formula & symmetry & functional & enthalpy of formation [eV per atom] \\
\hline
monoclinic Na3GeSe3 & P2_1/c & r2SCAN+rVV10 & -1.02 \\